DFT results

When interstitial helium at the 90° Shockley partial with an silicon core in cubic SiC (F4̄3m, cubic) (Burgers vector 1/6⟨112⟩, line along ⟨110⟩, glide plane (111), core structure: glide set, with the double-period reconstruction, one defect per 12.3 Å of line) is calculated with HSE06 on r2SCAN geometries (remark: the same calculation in r2SCAN missed its lab check in Si), the E_b to the dislocation (E_b > 0 attractive), E_F − E_VBM = 0.64 eV is 1.12 eV and the E_b to the dislocation (E_b > 0 attractive), E_F − E_VBM = 2.23 eV is 1.12 eV.